Calculated properties

| Crystal | Space group | System | Functional | Result |
|---|---|---|---|---|
| PdPtSi2 | P2_1/m | - | Eliashberg theory (on r2SCAN's linear response, with PBEsol's spin-orbit correction) | Sommerfeld constant from r2SCAN with any spin-orbit coupling correction included 3.18 mJ/(mol K²); Tc (anisotropic Eliashberg, r2SCAN, any SOC correction included) 0.2 K; electron-phonon coupling constant λ 0.37; isotropic Migdal–Eliashberg critical temperature 0.1 K; clean-limit London penetration depth 47 nm; ξ_clean (r²SCAN, incl. spin-orbit coupling correction, if any) 5101 nm |
| AgCu2PSe4 | I-42m | - | HSE06 hybrid DFT | calculated smallest direct gap 1.40 eV; mass per unit volume 5.47 g/cc; energy relative to the most stable decomposition products -3 meV atom⁻¹ |
| Y2VO5 | C2/c | - | Boltzmann equation in the hybrid HSE06 | relative coherence contribution to the lattice thermal conductivity at 300 K (BTE, HSE06) 23.00 %; phonon ⟨Γ/ω⟩ at 300 K (HSE06, BTE) 3.04 % |
| Hg5Pb | Pmmn | (021) surface plane | r2SCAN+rVV10 | workfunction 4.25 eV |
| TaV2C | Cmcm | - | linear response in r2SCAN | electron-phonon coupling constant λ 0.32 |
| ScInTe3 | Cmc2_1 | - | r2SCAN meta-GGA | λ (r2SCAN, electron doping of 0.05 e/atom) 0.24; logarithmic moment ω_log of the r2SCAN Eliashberg spectral function at a doping level of 0.05 e⁻/atom 9.3 meV; r2SCAN superconducting transition temperature from anisotropic theory with 0.05 added electrons per atom 0.0 K; r2SCAN superconducting transition temperature at a doping of 0.05 electrons per atom 0.0 K |
| low-temperature tetragonal La2CoO4 | - | temperature: 300 | r2SCAN+U | Γ_4ph/Γ_total of heat-carrying phonons at 300 K (r2SCAN+U, BTE) 9.7 %; phonon mean free path at 50% cumulative lattice thermal conductivity at 300 K (BTE, r2SCAN+U) 8.0 nm; increase in κL for isotopically pure versus natural material at 300 K in r2SCAN+U 0.19 % |
| Cs2AgAlCl6 | Fm-3m | carriers: both | PBEsol, with HSE06's band energies | hole mobility along the highest-mobility axis (full matrix elements) 1 cm² V⁻¹ s⁻¹; μ(m*_DOS/m0)^(3/2) for holes 26 cm² V⁻¹ s⁻¹; hole transport relaxation time τh 1 fs; abs(S) at nh = 10¹⁸ cm⁻³ (same model) 670 μV/K; acoustic-phonon contribution to the hole resistivity, to the nearest 5% 15 %; hole DOS effective mass from the HSE06 band structure 7.72 mₑ |
| CuMnGaS3 | I-42d | - | r2SCAN meta-GGA | V/N 19.4 A^3/atom |
| InGeSe3 | R-3 | temperature: 300 | r2SCAN+rVV10 | LTC in the direction of easiest heat flow at 300 K from the phonon Boltzmann equation at the r2SCAN level 4.68 W/m-K; κL (avg., isotopically pure, 300 K, r2SCAN-BTE) 3.56 W/m-K; four-phonon contribution to the total scattering rate of heat-carrying phonons at 300 K (BTE, r2SCAN) 6.2 %; phonon mean free path at 50% cumulative lattice thermal conductivity at 300 K (BTE, r2SCAN) 48.9 nm; κ_lat along the a axis at 300 K from the phonon Boltzmann equation in r2SCAN 4.68 W/m-K; lattice contribution to the thermal conductivity along b at 300 K (Boltzmann transport, r2SCAN meta-GGA) 4.68 W/m-K |
| Mg4Rh7P6 | Im-3m | - | r2SCAN+rVV10 | bulk modulus K 172 GPa |
| CdSb2S4 | C2/m | - | HSE06 hybrid DFT | calculated smallest direct gap 2.21 eV; mass per unit volume 4.08 g/cc; energy relative to the most stable decomposition products 15 meV atom⁻¹ |
| NaSnP | P63mc | - | HSE06+D3 | formation energy per atom -0.38 eV/atom |
| CaPtTeO6 | P312 | temperature: 300, mass of: Ca, mass: 138.9 | Boltzmann equation in r2SCAN, with Ca's mass set to 138.9 | orientation-averaged phonon thermal conductivity at 300 K from the Boltzmann transport equation using r²SCAN and a modified mass for one element 11.66 W/m-K; largest principal value of the r2SCAN BTE lattice thermal conductivity tensor at 300 K with the mass of one element artificially altered 14.65 W/m-K; lowest directional κL at 300 K (r2SCAN, phonon BTE, mass of one element altered) 5.66 W/m-K; ratio of κph along the most conductive direction to that along the least conductive at 300 K with one element assigned a different mass (Boltzmann transport, r²SCAN meta-GGA) 2.59; direction-averaged κL at 300 K without isotope scattering (r2SCAN phonon BTE, modified atomic mass for one element) 11.97 W/m-K; mean relative phonon linewidth at 300 K (BTE, r2SCAN, one element's mass changed) 0.61 % |
| HfZr2N4 | Pnma | - | HSE06 hybrid DFT | calculated VBM–CBM gap 1.98 eV |
| BaMn2O(PO4)2 | Pnma | - | a learned potential, quasi-harmonic to first order, on a structure that the potential relaxed and DFT didn't | linear thermal expansion coefficient αc at 300 K calculated with a machine learning interatomic potential -2.7 ppm/°C |
| MgAgIn2 | P4/mmm | spin-orbit: if heavy | isotropic Eliashberg theory in r2SCAN | Tc from the isotropic Eliashberg equations using r2SCAN with any SOC correction applied 0.9 K |
| ordered Cd0.5Zn0.5Te0.25Se0.75 | C2 | - | r2SCAN+rVV10 | V/N 26.6 A^3/atom |
| Ti5O2 | C2/c | - | r2SCAN+rVV10 | calculated VBM–CBM gap 0.00 eV |
| In3SbS6 | P2_1/m | - | r2SCAN+rVV10 | mass per unit volume 4.75 g/cc; energy relative to the most stable decomposition products 32 meV atom⁻¹; cohesive energy Ec 3.53 eV/atom |
| ZnAlPSe | Pmm2 | - | r2SCAN meta-GGA | bulk modulus K 74 GPa |
| LaCoN3 | P21/c | - | r2SCAN meta-GGA | formation energy per atom -0.57 eV/atom |
| Ti8Al4CN3 | P-3m1 | - | r2SCAN+rVV10 | V/N 13.2 A^3/atom |
| Mn2Co21B6 | Fm-3m | - | r2SCAN meta-GGA | V/N 9.7 A^3/atom |